Within PET-OMAD-S (machine-learned potential), Nb3AsP2 (C2) (biaxially strained by -0.8% in the (001) plane) is found to have a total energy per atom referenced to zero strain of 2.509 meV/atom and an average in-plane normal stress (+ tensile, − compressive) of -3.176 GPa.
BaSrTi2O6 (Imm2) (-0.75% biaxial strain in the (001) plane) was studied in rigid-ion Morse (force field) (remark: doubtful), where its total energy per atom referenced to zero strain equals 1.554 meV/atom and its average in-plane normal stress (+ tensile, − compressive) equals -2.697 GPa.
Within LDA, InGa2AlSb4 (Pmm2) (biaxially strained by -1.6% in the (001) plane) is found to have a total energy per atom referenced to zero strain of 3.956 meV/atom and an average in-plane normal stress (+ tensile, − compressive) of -1.365 GPa.
Within MACE-MPA-0 (machine-learned potential), Li2CdMn3O8 (R-3m) (biaxially strained by +1.5% in the (11-20) plane) is found to have a total energy per atom referenced to zero strain of 3.026 meV/atom and an average in-plane normal stress (+ tensile, − compressive) of 2.698 GPa.